Calculations on B on Mo's site in amorphous MoN (mean over sites) with r2SCAN (remark: not checked against measurements; a learned potential made the glass; only 1 site gave a value; sites were chosen for an easy hop of the host's atom) yield an impurity–vacancy binding energy with a neighboring V_Mo (positive values mean attraction) of 0.99 eV.